Simulation summary

[PBEsol] cubic perovskite SrFeO3 (Pm-3m), -1% biaxial strain in the (001) plane: average DOS within approximately ±0.2 eV of the Fermi level = 0.226 states/eV per atom, spin polarization around the Fermi energy = -31.23 %, max. atomic spin moment ms = 2.764 μ_B, energy relative to the unstrained structure = 2.641 meV per atom, average in-plane stress (tensile positive) = -3.559 GPa; vs experiment: unstrained SrFeO3 (cubic perovskite, Pm-3m): ordered moment = 2.7 μB (for Fe, 77 K, stoichiometric, helical order)
[PET-MAD-S 1.6 (machine-learned potential)] Sc6Lu2SbAs7 (#44), uniaxial ε_[010] = +2%, ε⊥ = 0: energy relative to the unstrained structure = 4.650 meV per atom, longitudinal stress in uniaxial tension (+) or compression (−) = 3.353 GPa
[PBEsol] Pd2FeZr (#139): calculated electronic band gap = 0.00 eV
[r²SCAN] W2Ir3Ru3 (P-3m1), on the lattice of Nb2Ir3Ru3: average nearest-neighbor distance = 2.701 Å, ⟨dNN⟩ (W site, 12-fold coordination) = 2.750 Å
[PBEsol] InMg2SbO6 (#146), uniaxial ε_[0001] = +2%, ε⊥ = 0: energy at which optical absorption first reaches 10 per micrometre = 3.323 eV, power reflection coefficient at 589 nm = 14.02 %, index of refraction at 589 nm = 2.197, k at 589 nm = 0.002, index of refraction at 193 nm = 1.926, k at 193 nm = 0.740
[HISS] WFePt6 (P4/mmm): calculated electronic band gap = 0.00 eV
[PBEsol+SOC] GdYbLi2F8 (#82) (remark: 4f moments left out): net spin moment = 0.58 μ_B/atom
[PBEsol] Nb5Ga2C3 (R-3m): average DOS within approximately ±0.2 eV of the Fermi level = 0.334 states/eV per atom
[rev-vdW-DF2+U] NiZnO2 (#160), moments aligned in the same direction: mean atomic volume = 11.0 Å3/atom
[PET-OMat-S (machine-learned potential)] Zr2PtCo3Si4 (P-4m2): single-crystal elastic constant C44 = 85.99 GPa, Poisson's ratio (Hill) = 0.310, polycrystalline P-wave velocity = 6.012 km/s, polycrystalline shear wave velocity = 3.151 km/s, ΘD (elastic) = 433.7 K
[r²SCAN] Sc2GaN3 (#63), biaxial ε∥ = -3%, (100) plane: d_max from Ga to its first coordination shell = 2.186 Å, out-of-plane strain normal to (100) = 3.593 %
[r²SCAN] Be2HgZn2Se5 (R3m): calculated electronic band gap = 1.05 eV
[GW (G0W0 from r2SCAN)] GaInSSe (#160), biaxial ε∥ = +0.8%, (0001) plane: calculated electronic band gap = 1.61 eV
[LDA] Ir2MoMg (#123): average DOS within approximately ±0.2 eV of the Fermi level = 0.594 states/eV per atom, Fermi-surface average of vF = 5.723 10⁵ m/s
[r²SCAN] In4N3P (#9): E_f = -0.06 eV/atom
[PBEsol] Ca2MgCo2 (Immm): wavenumber of the lowest-lying optical phonon at the Brillouin zone centre (negative if imaginary) = 119.9 cm⁻¹